According to r2SCAN with half a core hole, an O atom (neighbours Ga at 1.88 Å (which has 4 O), Ga at 1.90 Å (4 O), In at 2.24 Å (5 O), Zn at 2.45 Å (5 O)) in a-InGaZnO4 cooled at a rate of 3 × 10¹² K/s (melt-quench model no. 1, without defects, 1 eV smearing, energy calibration from the experimental ZnO peak position) (remark: such values missed their lab check; a learned potential made the glass) has a X-ray absorption onset E_onset at the O K edge (0.25 Mb criterion) of 532.36 eV, an O K-edge XAS intensity-weighted average energy (IWAE, 528–548 eV) of 538.91 eV, a position of the 1st of 5 absorption peaks at the O K edge of 534.0 eV, an energy of the 2nd of 5 peaks in the O K-edge XANES of 536.9 eV, a hν at O K-edge XAS peak 3 of 5 of 538.0 eV and an energy of the 4th of 5 peaks in the oxygen K-edge X-ray absorption spectrum of 542.3 eV.

At the LAK on r2SCAN geometries level, a Zn atom (bonded to 4 O at 1.86 to 2.32 Å) in amorphous In-Ga-Zn oxide (In:Ga:Zn = 5:1:3) (defect-free, quenched sample 1) (remark: such values missed their lab check; a learned potential made the glass; the sign means little, as η is near 1) shows a C_Q(⁶⁷Zn) of 43.1 MHz.

According to RPBE//r2SCAN+rVV10, the reaction 1/2 N2(g) → N(surface) on initially clean NiAl(110) after adsorption of 8.7 N atoms per nm² (cell area 0.92 nm²) (remark: r2SCAN+rVV10 missed its lab check; a rebuilt layer, which a real surface needn't reach; r2SCAN+rVV10's magnetism here may be an artefact; this coverage is unstable against its neighbours, or a lower structure was missed) has an avg. reaction energy, zero to current coverage of 0.16 eV and an avg. reaction energy, initial coverage 4.3 nm⁻², final coverage as stated of 0.06 eV.

At the rev-vdW-DF2 level, CN-covered Si-terminated tetragonal MoSi2(112) (A = 1.24 nm²) (remark: not checked against measurements; the surface itself rearranges; at best metastable in rev-vdW-DF2; lies above a mixture of thinner and denser layers in rev-vdW-DF2) shows an integral formation energy per adsorbate at 6.5 nm⁻² coverage, vs. CH4(g), NH3(g) and H2(g) of 2.73 eV.

At the rev-vdW-DF2 level, Mo((CH3)3CNH2)(NH) adsorbed on Mo/N-terminated β-Mo2N(001) (remark: this method missed its lab check) shows an energy of formation from Mo(s), CH4(g), NH3(g) and H2(g) of 1.89 eV.

According to r2SCAN+rVV10, the reaction O-[C5H13O2Si]* + Mo(NtBu)2(NMe2)2 → O-Mo(NtBu)2(NMe2)* + [C5H13O2Si]NMe2 (Mo(NtBu)2(NMe2)2 = bis(tert-butylimido)bis(dimethylamido)molybdenum) at a full inhibitor layer of trimethoxy(propyl)silane (bound by Si(nPr)(OMe)3 + H* → SiC5H13O2* + CH4O; 2.8 per nm²) on amorphous SiO2 with 4.1 OH per nm² (1.45 nm² cell) (remark: not checked against measurements; from a constrained structure, not a true saddle; one patch of a glass that a learned potential made; the slab has a lower form) has an apparent activation energy relative to the separated reactants of 3.91 eV and an E_a from the adsorbed state of 4.73 eV.

According to r2SCAN-D4//ωB97X-D3(BJ), dissociative ionization of gaseous PtCl2(CO) to PtCl2⁺ + CO + 2e⁻ by electron impact (remark: not checked against measurements) has a thermochemical reaction threshold ΔE(0 K) of 12.21 eV.

At the HSE06 on r2SCAN+rVV10 geometries level, the polar Pca2₁ phase of Hf0.5Zr0.5O2 with 6.25 cat.% Al and compensating vacancies on 1.56% of O sites (epitaxially strained to the (111) plane of the polar phase at +1% biaxial strain, in its own lowest-energy orientation, single Hf15Zr15Al2O63 SQS) (remark: not checked against measurements) shows a calculated band-gap energy (counting any defect levels) of 5.10 eV.